| formula | symmetry | system | functional | static k value |
|---|---|---|---|---|
| Y2CN2O2 | P63/mmc | +0.75% uniaxial strain along [0001] | DFT (PBEsol) | 12 |
| tetragonal K2Li2SeTe | P4mm, #99 | under uniaxial strain of +2.4% in the [110] direction, other dimensions fixed | DFT (r2SCAN) | 9 |
| monoclinic Sc3AlGeO8 | Cm, #8 | - | DFT (r2SCAN) | 14 |
| Na2CdGeS4 | I-42m | - | DFT (r2SCAN) | 15 |
| rhombohedral potassium silver phosphide K3Ag3P2 | R-3m, #166 | - | DFT (r2SCAN) | 12 |
| tetragonal ordered Cs0.25K0.75H | I4/mmm, #139 | at 1.5 GPa | DFT (PBEsol) | 10 |
| Ba3Zn3AsP2H3 | R3 | - | DFT (r2SCAN) | 16 |
| monoclinic rubidium lithium cadmium oxide RbLiCdO2 | C2/m, #12 | - | DFT (PBEsol) | 10 |